| Formula | Symmetry | Case | Theory | Remark | Result | experimental value |
|---|---|---|---|---|---|---|
| trigonal Fe3Co3NiPd2 | #157 | (10-10) facet, thickness t = 15.4 Å | DFT-PBEsol | - | electron spin polarization in an energy window around EF -69.14 % | - |
| monoclinic Ge6Si | #12 | - | DFT-PBE | - | cell parameter a 17.57 Å; unit cell dimension b 4.046 Å; c lattice constant 9.886 Å; cell angle beta (conventional cell) 111.9 degrees | - |
| monoclinic ordered Cd0.125Hg0.25Zn0.625S | #6 | - | PBE+D3(BJ) | - | effective mass of electrons 0.14 m_e | - |
| NiCuAl2 | Imm2 | (100) surface, 6.9 Å film | DFT-PBE | - | workfunction 4.4 eV | - |
| monoclinic K6Cl5Br | #10 | (110) facet, thickness t = 7.9 Å | DFT-PBE | - | E_vac − E_VBM 5.3 eV | - |
| PtPdGeSi | Pmn21 | - | PET-MAD-S 1.6 (machine-learned potential) | - | minimum optical phonon frequency ω_min at the Γ point (imaginary modes negative) 62.10 cm^-1 | - |
| body-centered cubic tantalum metal | - | (110) facet, thickness t = 4.7 Å | DFT-PBE | - | workfunction 4.6 eV | work function = 4.8 eV (bcc, single crystal, (110) face, thermionic emission) |
| zinc-blende ZnSe | F-43m | neutral H interstitial, 32-atom cell | DFT-PBEsol | - | largest host-atom relaxation distance 0.592 Å | - |
| MgO | Fm-3m | neutral Mg vacancy, 32-atom cell | DFT-PBEsol | doubtful: the moment doesn't fit the electron count, so bands are partly filled on this k-mesh | total spin magnetic moment of the cell 1.755 μ_B; maximum atom-resolved spin moment 0.137 μ_B | - |
| SrCaHf2O4F4 | Pm | - | DFT-PBE | doubtful | hole eff. mass (directional harmonic avg.) 6.088 m_e | - |
| rhombohedral thallium bismuth ditelluride | #166 | (11-20) facet, thickness t = 4.5 Å | DFT-PBEsol | - | surface energy σ 0.3 J/m^2 | - |
| K2AgAs | Cmcm | - | revPBE | - | bulk modulus B 19 GPa | - |
| monoclinic ordered Hf0.5Ti0.5MoSi2 | #12 | neutral Ti-on-Mo antisite defect (TiMo), calculated in a cell of 32 atoms | DFT-r2SCAN | - | mean radial shift ⟨Δr⟩ of the defect's first neighbours (negative if inward) 0.022 Å; largest host-atom relaxation distance 0.084 Å | - |
| rhombohedral ordered Ba0.5Ca0.5F2 | #166 | (11-20) facet, thickness t = 4.2 Å | HSE06@PBE | - | electron affinity 0.9 eV | - |
| tetragonal Sr2ZrRuO6 | #87 | - | WC | doubtful: it includes the strain energy of another functional's geometry | enthalpy of formation -2.6 eV per atom | - |
| TlGa3Ge4Te4 | Cm | sheet, 2 layers | PBE+D3 | doubtful | electron affinity 4.1 eV | - |
| CdZnS2 | R3m | (11-20) surface, 7.9 Å film | DFT-PBE | - | E_vac − E_VBM 6.1 eV | - |
| tetragonal HfNi4As2 | #136 | neutral Ni-on-Hf antisite defect (NiHf), calculated in a cell of 28 atoms | DFT-PBEsol | - | electronic density of states near the Fermi level (within about 0.4 eV) 0.696 states/eV per atom | - |
| platinum | - | thin (111)-oriented layer, with a thickness of about 12 Å | DFT-PBE | - | workfunction 5.7 eV | - |
| PtCu2 | P21/m | (010) surface, 4.0 Å film | DFT-r2SCAN | - | workfunction 4.8 eV | - |
| Nb2S3Te | Pmn21 | sheet, 4 layers | PBE+D3(BJ) | - | cleaving energy 0.6 J/m^2 | - |
| rhombohedral Si7C3Ge4 | #160 | neutral Si monovacancy (VSi) (site 4 of 7), calculated in a cell of 42 atoms | DFT-r2SCAN | - | electronic density of states near the Fermi level (within about 0.4 eV) 0.140 states/eV per atom | - |
| hexagonal NbWS2Se2 | #187 | Br dopant on a S site (BrS), 1 out of 8 | DFT (LDA) | - | electronic density of states near the Fermi level (within about 0.4 eV) 0.449 states/eV per atom | - |
| zirconium oxide | - | thin (010)-oriented layer, with a thickness of about 10 Å | AM05 | - | electron affinity 3.7 eV | - |
| laurionite-type HPbOBr | - | (100) facet, thickness t = 7.3 Å | DFT-r2SCAN | - | E_vac − E_VBM 6.8 eV | - |
| hexagonal ordered Hf0.5Ti0.5N | #187 | (11-20) facet, thickness t = 4.6 Å | DFT-PBE | - | electronic density of states near the Fermi level (within about 0.2 eV) 0.681 states/eV per atom | - |
| monoclinic GeSi2N4 | #11 | (010) facet, thickness t = 7.4 Å | HSE06@PBE | - | E_vac − E_VBM 6.7 eV | - |
| orthorhombic CsRbSiBrI5 | #44 | (010) facet, thickness t = 7.9 Å | DFT (LDA) | - | E_vac − E_VBM 5.8 eV | - |
| orthorhombic dipotassium telluride | #71 | Bi dopant on a Te site (BiTe), 1-in-8 doping, with +1% equibiaxial strain parallel to (110) | DFT-PBE | - | cell parameter a 5.801 Å; unit cell dimension b 5.885 Å; c lattice constant 8.322 Å; average distance from the dopant site to its 8 nearest neighbors 3.657 Å; relative change in mean atomic volume 0.738 % | - |
| monoclinic PdSeS | #14 | neutral interstitial H atom (H_i), 24-atom supercell, elemental reference states | PET-OMat-S (machine-learned potential) | doubtful: it includes the strain energy of another functional's geometry | defect formation energy 0.3 eV | - |
| HfZrTi2Si8 | Cm | - | DFT-r2SCAN | - | calculated density 5.318 g cm⁻³; mean nearest-neighbour (NN) spacing 2.522 Å; cell parameter a 7.196 Å; unit cell dimension b 7.209 Å; c lattice constant 7.328 Å; cell angle beta (conventional cell) 104.2 degrees | - |
| InGaSe2 | P63mc | - | PBE+D3(BJ) | - | cell volume per atom 27 Å^3/atom | - |